Computed values

1. RbTlO (space group #129), Cl_O defect, substitution level 1/8: MACE-MPA-0 (machine-learned potential) substitution energy -0.23 eV
2. In6P5As (space group #21), Ga_In defect (next to 1 As and 3 P), substitution level 1/12: r²SCAN substitution energy -0.10 eV
3. Li16Nb2N8O (space group #148), Na_Li defect (next to 5 Li and 4 N), substitution level 1/16: GGA-PBE substitution energy 1.50 eV
4. Li3NbS4 (space group #215), Cu_Li defect, substitution level 1/12: DFT-LDA substitution energy 1.37 eV
5. SiCO4 (space group #4), Al_C defect, substitution level 1/4: GGA-PBEsol substitution energy -4.22 eV
6. MgScAlO4 (space group #160), Ge_Al defect, +0.5% biaxial strain in the (0001) plane (indexed on the ordered cell), 1 in 4: GGA-PBE substitution energy 5.40 eV
7. B2 NiAl (space group Pm-3m), Sn substituting for Al, 1 in 16: GGA-PBE (remark: doubtful: it includes the strain energy of another functional's geometry) substitution energy 1.56 eV
8. Zn2Al5 (space group #12), Ga_Zn defect, +1.5% (001) biaxial strain ({311} of the parent cubic lattice), 1 out of 10 replaced: r²SCAN (remark: doubtful: it includes the strain energy of another functional's geometry) substitution energy 0.00 eV
9. AlB2-type niobium diboride (space group #191), Ti_Nb defect, substitution level 1/8: MACE-MPA-0 (machine-learned potential) substitution energy -1.15 eV
10. GeSSe, I_S defect in a sheet, substitution level 1/12: GGA-PBEsol (remark: doubtful) substitution energy -0.58 eV
11. MoSi2-type FeAl2 (space group #139), Zn_Al defect, substitution level 1/18: PET-OMat-S (machine-learned potential) substitution energy 0.70 eV
12. Al2PAs (space group Cm), Te substituting for As (site 2 of 2), 1 in 12: PET-MAD-S 1.6 (machine-learned potential) substitution energy 0.29 eV
13. B1 titanium carbide, B_C defect, substitution level 1/27: SevenNet-0 (machine-learned potential) substitution energy 0.89 eV
14. InGaO3 (space group R32), Zn substituting for In, 1 in 8: DFT-LDA (remark: doubtful: it includes the strain energy of another functional's geometry) substitution energy 2.10 eV
15. ordered HgS0.5Te0.5 (space group #160), Au_Hg defect (next to 3 S and 1 Te), substitution level 1/14: LAK (remark: doubtful: it includes the strain energy of another functional's geometry) substitution energy 0.55 eV
16. Al3Sb2As (space group #156), Ge_Al defect (next to 1 As and 3 Sb), substitution level 1/12: r²SCAN+rVV10 (remark: doubtful: it includes the strain energy of another functional's geometry) substitution energy 1.47 eV